Simulation summary

Si(100)-(2×1):F with one F on each dimer atom, etch step F(g) → F (on its neighbour Si), with the surface's Si-Si parted (the first reaction of F• near the C-Si back bond of (*Si)2CF2; once the site has reacted with 1 F2; C in place of the reacting Si atom), 1.18 nm^2 surface supercell by rev-vdW-DF2//r2SCAN+rVV10 (remark: r2SCAN+rVV10 missed its lab check on barriers; a barrierless path may exist; a lower path may exist; another bond may react more easily; its electronic state is in doubt; semilocal DFT tends to lower or remove radicals' barriers; the etchant has already bound at the start; the path was followed in a higher electronic state; the saddle covers only part of the step; the saddle may be that of another motion) => energy barrier for the back reaction 0.36 eV
V_O–F complex near the a-HfO2/a-InGaZnO4 interface, in the amorphous InGaZnO4, 2.0 Å away from interface 2 by HISS (remark: one site in one model; a nearby site is lower; a lower state of another sort isn't counted; a lower structure may be missing; not checked against measurements) => E_b(F) at E_F = E_V of a-InGaZnO4 (vs. free F atom, E_b > 0 means bound) 1.51 eV, binding energy with respect to atomic F (positive = exothermic binding) at E_F = E_V + E_g/2 of amorphous InGaZnO4 3.29 eV, fluorine binding energy (positive when bound, relative to the free atom) for E_F at the bottom of the conduction band of amorphous InGaZnO4 5.06 eV
bare monoclinic-phase HfO2 (-111) substrate, C atom (in C2F3O2; bonded to 3 F and C) of reacted CF3COOH (split into C2F3O2 (on Hf) and H (on O)), coverage = 0.76/nm2 by r2SCAN on r2SCAN+rVV10 geometries (remark: other products may be lower) => Bader charge on C in the ground state 1.90 e, Bader charge on C in the core-hole state, including the charge of the hole 0.94 e, Bader electrons gained by the adsorbate upon core-hole creation (overestimates the charge transfer) 0.15
HfO2/SiO2 gate stack on Si(001), O vacancy (charge 0; 0.2 Å into the Si from the Si/SiO2 interface at the channel's lower face; nearest its centre are Si at 1.3 Å, Si at 1.3 Å and O at 2.3 Å) in a stack by PBEsol on HSE06 geometries (remark: atoms' shifts narrowly missed their lab check; one small model of the interface) => defect-induced initial-state Si 2p binding-energy shift for one atom 3.0 Å from the defect center (higher-valued of 2 site types at that distance) 0.10 eV, average initial-state Si 2p BE shift due to the defect for 2 atoms 3.1 Å from its center 0.08 eV, initial-state Si 2p binding energy shift due to the defect, for a single atom 3.2 Å from the defect centre 0.12 eV, initial-state Si 2p binding energy shift due to the defect, for a single atom 3.3 Å from the defect centre -0.03 eV, initial-state Si 2p binding energy shift due to the defect, for a single atom 3.5 Å from the defect centre -0.09 eV, initial-state O 1s binding energy shift due to the defect, for a single atom 3.6 Å from the defect centre 0.06 eV
a C dangling bond (backed by three C, a C on a Si site of the top layer) near the interface of SiO2 on the polar faces of 4H-SiC (model 4), 0.9 Å into the 4H-SiC from interface 1, the Si face, (0001), of 4H-SiC against SiO2, total charge 0, reaction: C-H + NH3 → C-NH2 + H2 by HISS (remark: one path at one site in one model; the bonds that change differ from those named; not checked against measurements) => activation barrier in the forward direction 4.02 eV, barrier height for the reverse reaction 3.14 eV, reaction energy, ΔE 0.88 eV
amorphous In-Ga-Zn oxide (In:Ga:Zn = 1:4:1), In atom (bonded to 4 O; 3.81 Å from the defect) at an O vacancy holding one H (charge -1; as H on metal; the missing O was bonded to 3 Ga; nearest metals Ga at 1.5 Å, Ga at 2.1 Å, Ga at 2.4 Å, Ga at 3.7 Å and Ga at 3.8 Å) by r²SCAN (remark: such values missed their lab check, which had only other elements; a learned potential made the glass; metals trap two of the electrons, and in HSE06 such forms are almost never as stable as charge +1) => ¹¹⁵In quadrupolar coupling constant C_Q 166 MHz, electric-field-gradient (EFG) asymmetry η 0.75
GaN(10-10), with one NH2 on each top Ga and one H on each top N, reaction N-GaMe2* + N → N-GaMe(CH2)* + NH (hydrogen abstraction by a radical; following N-H* + GaMe3 → N-GaMe2* + CH4; the grafted Ga is bonded to one N and one NH2 of the surface), 0.99 nm² cell by HSE06-D3(BJ)//r2SCAN+rVV10 (remark: not checked against measurements) => energy barrier relative to the adsorbed reactants 0.79 eV, E_TS relative to the separated reactants 0.72 eV, reverse activation energy relative to the adsorbed products 0.15 eV, largest energy rise from any state to any later state along the reaction coordinate, including product desorption 0.83 eV
amorphous In-Zn oxide (In:Zn = 2:1), O atom (of a hydroxyl; neighbours Zn at 1.90 Å (which has 4 O), Zn at 2.18 Å (5 O), Zn at 2.30 Å (5 O); H at 0.972 Å; 0.97 Å from the defect) at interstitial H (charge -1; as a hydroxyl; nearest metals Zn at 2.4 Å, Zn at 2.7 Å, Zn at 2.7 Å, In at 2.8 Å and In at 2.9 Å) by HSE06 on r2SCAN geometries (remark: such values missed their lab check; a learned potential made the glass; it may ionize in a larger cell; metals trap two of the electrons, and in HSE06 such forms are almost never as stable as charge +1; includes a lasting rearrangement of the glass) => ¹⁷O C_Q -6.75 MHz, electric-field-gradient (EFG) asymmetry η 0.44
ALD surface step MoO2Br2* + B* → MoO2Br* + BBr* on Mo(110) with 23.2 nm⁻² of preadsorbed B, cell cross-section 1.12 nm^2 by r2SCAN+rVV10//rev-vdW-DF2 (remark: the same calculation in rev-vdW-DF2 missed its lab check on clean surfaces' barriers) => change in transition-state energy from the clean surface, with both energies relative to the gas 2.84 eV
β-Si3N4(0001) with 6.0 OH and 6.0 NH per nm², band of the O-H stretch of hydrogen-bonded OH bonded to Si (2 modes per cell) at the reacting site before the step O-H* + SiMe3(NMe2) → O-SiMe3* + HNMe2, 1.5 nm² cell by r2SCAN+rVV10 => average length of the stretching bonds 0.971 Å, interatomic force constant along the bond axis, from the Cartesian Hessian 44.2 eV/Å², H···N hydrogen-bond length 2.01 Å
V_N near the Al0.5Ga0.5N/GaN(0001) interface, with the Al0.5Ga0.5N pseudomorphic, 6.1 Å inside Al0.5Ga0.5N, measured from interface 1 with the Ga-polar (0001) face of GaN, bonded to 2 Al and 2 Ga by TASK (remark: one site in one model; the same calculation in HSE06 missed its lab check) => effective U for charge state +2 -0.17 eV, effective U for charge state +1 2.99 eV, effective U for charge state 0 0.32 eV
Ir in place of one Nb atom 3.3 Å below the Si-terminated NbSi2(10-12) surface by BEEF-vdW on rescaled rev-vdW-DF2 geometries (remark: the same calculation in rev-vdW-DF2 missed its lab check on pure metals) => Ir_Nb defect formation energy with chemical potentials from solid Ir and solid Nb 0.67 eV, E_segr from a like site at 4.1 Å depth to this site (negative if exothermic) -0.32 eV
single Ir adatom on monolayer h-BN by r2SCAN+rVV10 (remark: this method missed its lab check on barriers; the search for paths was incomplete; functionals disagree on its spin) => lowest hopping diffusion barrier 0.171 eV
the gas-phase oxidative addition Rh(hfac)(CO)2 + Si2H6 → Rh(SiH3)2(hfac)(CO)2, hfac: hexafluoroacetylacetonate by r2SCAN-D4//ωB97X-D3(BJ) (remark: the same calculation in ωB97M-V missed its lab check on transition metals' reaction enthalpies) => Δ_rH(298 K) -49.4 kJ/mol
amorphous In-Ga oxide (In:Ga = 3:1), O atom (bonded to 4 In; 3.28 Å from the defect) at interstitial H (charge -1; as H on metal; nearest metals In at 1.8 Å, In at 1.9 Å, Ga at 2.8 Å, In at 3.1 Å and In at 3.4 Å) by r²SCAN (remark: not checked against measurements; a learned potential made the glass; usually not the lowest form at this charge; without the cell's charged background, about 0.2 eV higher per unit of positive charge; with the core hole its sign may differ) => initial-state ΔBE(O 1s) vs. the O mean in the defect-free film 0.50 eV, initial-state O 1s core-level binding energy shift relative to the same atom in the defect-free structure 0.04 eV
OH/H-terminated Ge(100)-(2×1) (one of each per dimer, all OH on the same side of the dimer row), band of the Ge-O stretch of OH bonded to Ge (4 modes per cell) at the reacting site before the step O-H* + SiMe3(NMe2) → O-SiMe3* + HNMe2, supercell cross-section 1.3 nm² by rev-vdW-DF2 (remark: not checked against measurements) => infrared intensity I_⊥ (per cell, field perpendicular to the surface plane) 90 km/mol